Calculated properties

r2SCAN run on AlMoLi2 (P4/nmm, No. 129) finished: atomic volume = 17.3 Å³/atom